Simulation summary

compound  space group  system  functional  remark  result
α-cristobalite SiO2(101) slab bearing 4.9 single silanols (≡Si-OH) per square nanometer of surface  -  band of the O-H stretch of OH bonded to Hf (the 2nd highest in wavenumber of 3 such; one mode per cell) at the reacting site before the step Hf-O-H* + SiMe3(NMe2) → Hf-O-SiMe3* + HNMe2 (earlier: HfCl4 binds at O-H and loses Cl as HCl, then H2O replaces the grafted group's Cl with OH, releasing HCl (three times)), supercell cross-section 1.6 nm²  DFT-PBEsol  not checked against measurements  integrated IR absorption intensity per cell, polarised along the surface normal 1.0 km/mol
monoclinic HfO2  P2_1/c  indium-zirconium pair (InHf–ZrHf), charge +1, spin 1, about C1 symmetry, nucleus: O with 1 Zr at 2.04 Å and 2 Hf at 2.08 to 2.16 Å, 2.67 Å from the atom with the most spin  DD-PBE0 on HSE06 geometries  -  a_iso(¹⁷O) -6.21 MHz; anisotropic ¹⁷O hyperfine coupling constant b (A∥ = a + 2b) -7.38 MHz; nuclear quadrupole coupling constant of ¹⁷O -1.61 MHz; net spin within the atom's Voronoi cell 0.086 electrons